Computed values

DD-r2SCAN gives $\mathrm{Os_{Ti}}$ in tetragonal strontium titanate in I4/mcm (spin-polarized, total moment 1 μB at charge state -1 and 0 μB at charge state -2) (remark: the carrier changes its orbital on the way; depends on the cell's size; may include a distortion of the host itself; such barriers missed their lab check, and real ones can be far lower) a classical barrier to electron trapping by the defect in charge state -1, from configuration-coordinate curves of 0.00 eV and an electron capture barrier from Marcus theory (initial charge state -1) of 0.00 eV.
r²SCAN predicts that a metal with a share of the trapped electrons at an O vacancy (charge 0) in non-crystalline In–Ga–Zn oxide with [In]:[Ga]:[Zn] = 4:1:1 (remark: such values missed their lab check, which had only other elements; a learned potential made the glass; some sites may ionize in a larger cell; some sites aren't minima in HSE06; some sites include a lasting rearrangement of the glass) has a mean absolute nuclear quadrupole coupling constant C_Q of indium-115 across 36 sites where that atom is indium of 237 MHz, a min abs(C_Q) for ¹¹⁵In over 36 sites where that atom is In of 82 MHz, a largest ¹¹⁵In NMR quadrupolar coupling magnitude C_Q among 36 sites where the atom in question is indium of 451 MHz, a site-to-site variation in the absolute ¹¹⁵In quadrupole coupling constant C_Q (1σ, 36 indium sites) of 82 MHz, a mean absolute nuclear quadrupole coupling constant C_Q of indium-115 across the 5 sites with 3 bonded oxygen neighbours of 317 MHz and a mean absolute nuclear quadrupole coupling constant C_Q of indium-115 across the 24 sites with 4 bonded oxygen neighbours of 236 MHz.